Calculated properties

We ran WC on a neutral missing Mg atom (v_Mg) in Mg3Y3Au2Al (space group P-62m, #189) (27-atom simulation cell, with respect to the elemental phases) (remark: doubtful: it includes the strain energy of another functional's geometry) and found that its formation energy E_f is 0.48 eV.